mercury aluminum fluoride HgAlF5 (space group Immm, orthorhombic) by r2SCAN -> avg. Bader charge (Hg) 1.43 e, avg. Bader charge (Al) 2.65 e, avg. Bader charge (F) -0.82 e
copper cadmium aluminum sulfide CuCdAlS3 (space group Cm, monoclinic) by HSE06 -> calculated band gap 1.93 eV
LaRh3SiB (space group Cmcm, orthorhombic) by r2SCAN -> ε_2 at 3 eV excluding the intraband (Drude) term 13, ε_2 at 5 eV excluding the intraband (Drude) term 8.3
Sc-Rh-Pd-In compound Sc4Rh2PdIn (space group R-3m, rhombohedral) by r2SCAN -> unscreened intraband plasma energy 4.80 eV, minimum Drude plasma frequency over polarization directions 4.44 eV, position of the lowest plasmon resonance 12.60 eV, Q_LSP (−ε′/ε″) at 633 nm 0.15, solar absorptance of an opaque sample 42 %, fraction of daylight transmitted by a 10-nm-thick film 49 %
francium hafnium chloride FrHfCl14 (space group P1, triclinic) by HSE06 -> size of the largest magnetic moment inside any chlorine atomic sphere 0.21 μB
Zr-Ta-Cr compound Zr3TaCr8 (space group R3m, rhombohedral) by r2SCAN -> log-log slope of magnetic moment versus volume 15.5, K 155 GPa
moctezumite (PbUTe2O8) by r2SCAN+rVV10 shifted to the HSE06 gap -> direct absorption onset at α = 1 μm⁻¹ 3.63 eV, calculated onset energy in excess of the band gap E_g 0.18 eV, direct absorption onset at α = 10 μm⁻¹ 3.88 eV, direct contribution to the absorption coefficient at 589 nm 0.00 per μm, photovoltaic efficiency limit of a 0.5 μm film from direct optical transitions 0.8 %
K2Cu(CO3)2 (space group Fdd2, orthorhombic) by r2SCAN shifted to the HSE06 gap -> n_a(589 nm) 1.54, refractive index n_b at 589 nm 1.73, refractive index at 589 nm for light polarized along c 1.60